Computed values

Formula, Space group, System, Functional, Remark, Result
CaPt2ZnGe, "P4/nmm, no. 129", -, HSE06, -, density of states within about 0.2 eV of the Fermi level 0.378 states/eV per atom; elastic constant C11 129.2 GPa; elastic constant C12 65.09 GPa; elastic constant C13 103.2 GPa; elastic constant C33 181.9 GPa; elastic constant C44 41.82 GPa
NiSi, "Pmmn, no. 59", under +3.6% shear between [100] and [001], LDA, -, density of states within about 0.2 eV of the Fermi level 0.282 states/eV per atom; mean Fermi velocity 5.879 10⁵ m/s
Ir2CuAl4, "R-3m, no. 166", "ε_biax = +1.5% in the (0001) plane, all other strains zero", optB88-vdW, -, density of states within about 0.2 eV of the Fermi level 0.260 states/eV per atom
Y3Pt2Hg3, "P-62m, no. 189", -, TPSS, -, density of states within about 0.2 eV of the Fermi level 0.625 states/eV per atom
Bi-IV, Cmce, -1% uniaxial strain along [010], HSEsol, -, "density of states within about 0.2 eV of the Fermi level 0.461 states/eV per atom; energy relative to the unstrained cell 0.384 meV/atom; uniaxial stress, positive in tension -0.458 GPa"
TiPt2S2Se4, "P3m1, no. 156", at the lattice parameters of ZrPt2S2Se4, LDA+SOC, -, density of states within about 0.2 eV of the Fermi level 0.352 states/eV per atom
CrB-type NbB, -, +2% isotropic strain within the (010) plane, rev-vdW-DF2, -, density of states within about 0.2 eV of the Fermi level 0.241 states/eV per atom; mean Fermi velocity 5.535 10⁵ m/s
Ta2AgO6, P-1, -, LDA, "doubtful: a missing or small moment may come from starting with too little spin, or none", density of states within about 0.2 eV of the Fermi level 0.292 states/eV per atom
SrPdCuAsSb, "P4/nmm, no. 129", -, r2SCAN+SOC, doubtful, density of states within about 0.2 eV of the Fermi level 0.386 states/eV per atom
MoTi4N5, I4/mmm, on the lattice of HfTi4N5, rev-vdW-DF2, -, density of states within about 0.2 eV of the Fermi level 0.470 states/eV per atom
Ti4RuAu, "P4/mmm, no. 123", -, HSE06, -, density of states within about 0.2 eV of the Fermi level 0.379 states/eV per atom
BaNiCu2, "R3m, no. 160", +2% isotropic strain within the (0001) plane, HSE06, -, density of states within about 0.2 eV of the Fermi level 0.376 states/eV per atom; mean Fermi velocity 7.139 10⁵ m/s